Formula & Case & Functional & Remark & Electric quadrupole coupling constant C_Q of the ²H nucleus [MHz] & Asymmetry parameter η of the electric field gradient tensor \\
\hline
non-crystalline Ga-Zn oxide of metal composition Ga:Zn = 1:2 & H atom (neighbours Ga at 1.58 Å (which has 3 O), Zn at 2.12 Å (3 O); nearest O at 2.56 and 2.56 Å) at an O vacancy holding one H (charge +1; as H on metal; the missing O was bonded to 1 Ga and 3 Zn; nearest metals Ga at 1.7 Å, Zn at 2.2 Å, Zn at 2.3 Å, Zn at 2.6 Å and Zn at 3.4 Å) & HSE06 on r2SCAN geometries & such values missed their lab check, which had only other elements; a learned potential made the glass & 0.070 & 0.14 \\
amorphous In-Ga-Zn oxide (In:Ga:Zn = 3:1:1) & H atom (of a hydroxyl; nearest O at 0.979 and 1.78 Å; its O has In at 2.17 Å (which has 6 O), In at 2.18 Å (6 O)) at interstitial H (charge -1; as a hydroxyl; nearest metals Ga at 2.6 Å, Ga at 2.7 Å, In at 2.7 Å, In at 2.8 Å and In at 3.2 Å) & LAK on r2SCAN geometries & such values missed their lab check, which had only other elements; a learned potential made the glass; metals trap two of the electrons, and in HSE06 such forms are almost never as stable as charge +1 & 0.245 & 0.04 \\
non-crystalline Ga-Zn oxide of metal composition Ga:Zn = 5:1 & H atom (neighbours Ga at 1.56 Å (which has 3 O); nearest O at 2.35 and 2.59 Å) at interstitial H (charge -1; as H on metal; nearest metals Ga at 1.6 Å, Ga at 2.6 Å, Ga at 2.7 Å, Ga at 2.8 Å and Zn at 2.9 Å) & HSE06 on r2SCAN geometries & such values missed their lab check, which had only other elements; a learned potential made the glass; usually not the lowest form at this charge & 0.072 & 0.07 \\
non-crystalline Ga-Zn oxide of metal composition Ga:Zn = 1:1 & H atom (neighbours Ga at 1.60 Å (which has 3 O), Zn at 1.77 Å (3 O); nearest O at 2.78 and 2.79 Å) at an O vacancy holding two H (charge +2; as one H on metal and a hydroxyl; the missing O was bonded to 2 Ga and 1 Zn; nearest metals Ga at 1.5 Å, Zn at 2.4 Å, Ga at 2.5 Å, Zn at 3.1 Å and Zn at 3.3 Å) & LAK on r2SCAN geometries & such values missed their lab check, which had only other elements; a learned potential made the glass & 0.080 & 0.29 \\
amorphous oxide with a metal composition of In:Ga:Zn = 2:1:3 & H atom (neighbours Zn at 1.65 Å (which has 3 O), Zn at 1.67 Å (3 O); nearest O at 2.69 and 2.85 Å) at an O vacancy holding two H (charge +2; as one H on metal and a hydroxyl; the missing O was bonded to 1 Ga and 3 Zn; nearest metals Zn at 1.9 Å, Zn at 2.0 Å, Zn at 2.3 Å, Ga at 3.1 Å and Zn at 3.4 Å) & LAK on r2SCAN geometries & such values missed their lab check, which had only other elements; a learned potential made the glass & 0.059 & 0.62 \\
amorphous oxide with a metal composition of In:Ga:Zn = 1:4:1 & H atom (neighbours Ga at 1.74 Å (which has 3 O), Ga at 1.76 Å (3 O); nearest O at 2.68 and 2.69 Å) at an O vacancy holding one H (charge +1; as H on metal; the missing O was bonded to 1 In and 2 Ga; nearest metals Ga at 1.8 Å, Ga at 1.9 Å, In at 2.4 Å, Ga at 3.2 Å and Ga at 3.5 Å) & r2SCAN & such values missed their lab check, which had only other elements; a learned potential made the glass & 0.065 & 0.38 \\
amorphous oxide with a metal composition of In:Ga:Zn = 1:2:1 & H atom (of a hydroxyl; nearest O at 0.969 and 1.94 Å; its O has Ga at 1.88 Å (which has 5 O), Ga at 1.98 Å (5 O)) at interstitial H (charge -1; as a hydroxyl; nearest metals Ga at 2.3 Å, Ga at 2.3 Å, Zn at 2.8 Å, Zn at 3.0 Å and In at 3.0 Å) & r2SCAN & such values missed their lab check, which had only other elements; a learned potential made the glass; metals trap two of the electrons, and in HSE06 such forms are almost never as stable as charge +1; includes a lasting rearrangement of the glass & 0.281 & 0.08 \\
amorphous oxide with a metal composition of In:Ga:Zn = 10:1:1 & H atom (of a hydroxyl; nearest O at 0.990 and 1.79 Å; its O has Zn at 2.00 Å (which has 5 O), In at 2.24 Å (6 O), In at 2.32 Å (6 O)) at interstitial H (charge +1; as a hydroxyl; nearest metals Zn at 2.5 Å, In at 2.8 Å, In at 2.9 Å, In at 3.0 Å and In at 3.0 Å) & r2SCAN & such values missed their lab check, which had only other elements; a learned potential made the glass; the structure isn't a minimum in HSE06; includes a lasting rearrangement of the glass & 0.219 & 0.04 \\